rutile TiO2 (P42/mnm), Fe on Ti's site by HSE06 (remark: a further charge may be stable; this method missed its lab check) -> highest stable charge 3 e, lowest stable charge -2 e